Computed values

Sr3Au2Sn3 intermetallic (Cmcm); r2SCAN meta-GGA; ⟨q_Bader⟩(Sr): 1.37 e; ⟨q_Bader⟩(Au): -1.21 e; ⟨q_Bader⟩(Sn): -0.56 e
CuC10N2H6I4Br2 (P-1); r2SCAN+rVV10; band-gap shift per unit pressure: -6.1 meV/GPa; calculated volumetric deformation potential of the energy gap: 0.07 eV; calculated direct-gap volume deformation potential aV: 1.83 eV; bulk modulus B: 11.2 GPa
Mg3FePt4 intermetallic (P4/mmm); r2SCAN meta-GGA; electronic DOS at the Fermi energy: 0.30 per eV per atom
CuGd2Mg3Rh2Y (Amm2); r2SCAN meta-GGA; ΔEf: -0.48 eV per atom
C22H14N4O4 (P-1); r2SCAN+rVV10; single-crystal elastic constant C45: -4.7 GPa; single-crystal elastic constant C46: -2.5 GPa; single-crystal elastic constant C56: 1.5 GPa
strontium manganese rhodium antimonide (Sr2MnRh4Sb3) (P-4m2); r2SCAN meta-GGA; Fermi-level DOS projected onto Sr 4d orbitals (per eV per Sr atom): 0.40; Fermi-level DOS projected onto Mn 3d orbitals (per eV per Mn atom): 0.18; Fermi-level DOS projected onto Rh 4d orbitals (per eV per Rh atom): 0.59; Fermi-level DOS projected onto Sb 5s orbitals (per eV per Sb atom): 0.025; Fermi-level DOS projected onto Sb 5p orbitals (per eV per Sb atom): 0.51
H6SeSi2 (P43212); r2SCAN+rVV10 shifted to the HSE06 gap; long-wavelength refractive index: 1.85; electronic dielectric constant: 3.41; 589 nm refractive index: 1.89; long-wavelength birefringence: 0.059; Δn at 589 nm: 0.067; constringence: 26
chromium zirconium sulfide (Cr2ZrS4) (C2/m); r2SCAN meta-GGA; single-crystal elastic constant C44: 33.8 GPa; single-crystal elastic constant C55: 52.5 GPa; single-crystal elastic constant C66: 55.4 GPa; single-crystal elastic constant C15: 0.3 GPa; single-crystal elastic constant C25: 1.7 GPa; single-crystal elastic constant C35: 16.0 GPa